Calculated properties

DD-PBE0 on HSE06 geometries predicts that interstitial Pt in α-Al2O3 (R-3c) (charge +1, spin 1/2, about C1 symmetry, nucleus: Pt with 5 O at 2.02 to 2.31 Å and 1 Al at 2.19 Å, part of the defect and with the most spin) (remark: transition-metal guests' couplings missed their lab check; much of the isotropic part may be the PAW potential's error; the orbital term is left out, and may be large) has an isotropic ¹⁹⁵Pt hyperfine coupling constant A_iso of -2472 MHz.
GGA-PBEsol gives the band of the C-C stretch of CH bonded to two C and Ru (the 3rd highest in wavenumber of 4 such; one mode per cell) at the reacting site after the step RuCp2 → C10H9Ru* + H* (RuCp2 dissociates at a C-H bond of a ring) on pristine Ru(0001) slab (cell area 1.0 nm²) (remark: not checked against measurements; the product may have lower forms) an infrared band strength per cell for out-of-plane polarisation of 4.1 km/mol.
RPBE ΔSCF on r2SCAN+rVV10 geometries predicts that a surface Pt atom (bonded to 9 Pt, and to Mo of the adsorbate; 0.2 Å above the adsorbate-free surface's top heavy atom) beside the adsorbed product of the step MoF6 → MoF5* + F* on pristine platinum (111) substrate (adsorbed at a surface density of 0.94 × 10¹⁴ per cm²) (remark: its lab check passed, but had no case like this; the program warned about the relaxation's electronic state; the product may have lower forms) has a Pt 4f7/2 binding energy (referenced to the Fermi level, calibrated to one measured line) of 71.60 eV and a binding energy offset of the platinum 4f7/2 photoemission peak from the substrate's own peak of 0.54 eV.
HSE06 on r2SCAN geometries gives gallium zinc oxide (amorphous, 1 Ga per 1 Zn) (undefected) (remark: such values missed their lab check; a learned potential made the glass) a maximum mean magnitude of the ⁶⁷Zn nuclear quadrupole coupling constant C_Q over 8 quenched samples of 24.0 MHz, a 1σ spread of the average magnitude of the ⁶⁷Zn nuclear quadrupole coupling constant (C_Q) over 8 quenched structures of 1.2 MHz, a mean size of the quadrupole coupling C_Q of ⁷¹Ga, mean over 8 quenched samples of 16.4 MHz, a gallium-71 mean absolute C_Q (min of 8 quenched samples) of 14.5 MHz, a mean size of the quadrupole coupling C_Q of ⁷¹Ga, highest of 8 quenched samples of 17.5 MHz and a 1σ scatter of the mean quadrupole coupling constant magnitude C_Q of ⁷¹Ga over 8 quenched samples of 1.0 MHz.
G0W0@ωB97X-D3(BJ)//ωB97X-D3(BJ) predicts that gaseous RuBr2(CO) (name: dibromo(carbonyl)ruthenium) (remark: not checked against measurements) has an EB of occupied level 1 (numbered from the HOMO, degenerate levels grouped) of 9.2 eV, an EB of occupied level 2 (numbered from the HOMO, degenerate levels grouped) of 9.7 eV, an EB of occupied level 3 (numbered from the HOMO, degenerate levels grouped) of 10.5 eV, an EB of occupied level 4 (numbered from the HOMO, degenerate levels grouped) of 10.8 eV, an EB of occupied level 5 (numbered from the HOMO, degenerate levels grouped) of 11.0 eV and an EB of occupied level 6 (numbered from the HOMO, degenerate levels grouped) of 11.0 eV.
rev-vdW-DF2 predicts that the reaction CH3NC(CH3)NCH2* + O* → CH3NC(CH3)NCH* + OH* on Cu(111) (remark: not checked against measurements) has a ΔrE for separately adsorbed species of -0.02 eV.
transition-state theory on RPBE//r2SCAN+rVV10 predicts that the etch step (*N)2(*NH)Si(OH) + HF(g) + NH3(g) → (*N)2SiF(OH)···*NH2 + NH3(g) (HF adding across the Si-N back bond (to *NH), with NH3 as the proton's relay) on β-Si3N4(0001) surface with 6.0 OH groups and 6.0 NH groups per nm² (1.50 nm² surface cell) (remark: r2SCAN+rVV10 missed its lab check on barriers; a higher saddle may lie on the way; a lower path may exist; a proton is already shared or passed in the adsorbed state; the products lie above the transition state; the saddle covers only a later part of the step; the surface is metastable, as it has a lower form) has a log₁₀[k(25 °C)/s⁻¹] for reaction from the adsorbed complex of -15.2, a log₁₀[k(250 °C)/s⁻¹] for reaction from the adsorbed complex of -3.1 and a log₁₀[k(600 °C)/s⁻¹] for reaction from the adsorbed complex of 3.4.
DD-r2SCAN + one-dimensional multiphonon theory with HSE06 coupling gives a defect pair of a Mn dopant on a Ga site and a Ca dopant on a Ga site (Mn_Ga–Ca_Ga) in gallium(III) nitride (GaN) (N↑ − N↓ equivalent to 3 μB at q = 0 and 4 μB at q = -1) (remark: from an extrapolated curve; other routes probably dominate; such values missed their lab check badly, and real capture can be far faster) a direct multiphonon hole capture cross-section at 300 K, charge state -1 of 7.6e-17 cm².